Simulation summary

Within PBEsol on HSE06 geometries, Cu replacing Zn next to Li replacing Zn in wurtzite ZnO in P63mc, #186 (charge -1, spin 1/2, about Cs symmetry, nucleus: Zn with 4 O at 1.97 to 1.98 Å, 3.25 Å from the atom with the most spin, mean of 2 alike) is found to have a quadrupole coupling eQVzz/h of ⁶⁷Zn of -0.91 MHz and a net spin on the atom (in its Voronoi cell) of 0.006 electrons.